Ba4Se2STe (Pmmm) was studied in MACE-MPA-0 (machine-learned potential), where its V/N equals 38.0 Å³/atom.

Ba2SnS3 (C2/c) was studied in DFT-PBEsol, where its m_h* (harmonic average over directions) equals 0.709 m0 and its highest zone-center phonon frequency of the computed cell equals 222.6 1/cm.

Within hybrid DFT (HSE06), ZrPt2 (I4/mmm) (remark: doubtful: it includes the strain energy of another functional's geometry) is found to have an E_f of -1.18 eV per atom.

MnIrCoGe (F-43m) (under an applied pressure of 3 GPa) was studied in hybrid DFT (HSE06), where its mean density of states in a window of roughly ±0.2 eV centred on E_F equals 0.230 states/eV per atom, its spin polarization near the Fermi level equals 47.08 % and its maximum local spin moment equals 3.836 Bohr magnetons.